Calculated properties

[SCAN] HfNi6Ge3Si3 (space group P-6m2): average DOS within approximately ±0.4 eV of the Fermi level = 0.522 states/eV per atom
[SevenNet-0 (machine-learned potential)] Ti3SnS8 (space group P-4m2): V/N = 19.0 Å³ per atom
[DFT-PBE] Sr2TiPbO6 (space group P4/mmm): calculated bandgap = 0.21 eV
[DFT-PBE] TaNbCo4 (space group P-6m2): average DOS within approximately ±0.4 eV of the Fermi level = 1.435 states/eV per atom, spin polarisation of the electronic states near the Fermi level = -0.99 %, maximum site-projected spin moment = 0.059 μ_B